Cs2H2FCl3 [Fmm2] (-1.2% [100] uniaxial strain) was studied in GGA-PBEsol, where its V/N equals 27.1 Å³/atom.

TiSi2C3 [P3m1] was studied in GGA-PBEsol (remark: doubtful), where its average high-frequency dielectric constant equals 11.48, its average lattice thermal conductivity at 300 K equals 124.1 W m⁻¹ K⁻¹, its lattice thermal conductivity perpendicular to the c axis at 300 K equals 155.6 W m⁻¹ K⁻¹, its c-axis κ_lat at 300 K equals 61.07 W m⁻¹ K⁻¹, its isotropic average of the lattice thermal conductivity tensor at 300 K in the absence of isotopic disorder equals 140.5 W m⁻¹ K⁻¹ and its polarization-averaged long-wavelength refractive index equals 3.389.

Within HSE12s, MgAg2Cu [I4/mmm] (-2.4% biaxial strain in the (110) plane) is found to have a D(E) averaged from about 0.2 eV below to about 0.2 eV above E_F of 0.243 states/eV per atom, an average v_F of 14.96 10⁵ m/s, a strain energy per atom of 8.369 meV/atom and a ⟨σ_∥⟩ (tension positive) of -3.255 GPa.

V2MoSi [P4_2/mmc] was studied in r2SCAN meta-GGA, where its basal-plane ρ_e-ph at 300 K equals 69.54 μΩ·cm, its e-ph resistivity at 300 K (I ∥ c) equals 59.27 μΩ·cm, its electron-phonon coupling strength λ equals 0.398 and its 300 K electron mean free path equals 4.782 nm.